According to ωB97M-V/SMD//B3LYP-D4, the second transition state in the aqueous cleavage of the Si-O bond of Si(OH)2-O in the ring Si(OH)2O(SiH2O)2 (a cluster model of strained SiO2) by water (3 further explicit waters, in pure water, associative path; at this point: 2 H transfers) has a Si-O Wiberg bond order (bond to the leaving group) of 0.65, an intrinsic atomic orbital charge on the central Si of 1.86 e and an intrinsic atomic orbital charge on the leaving O of -1.02 e.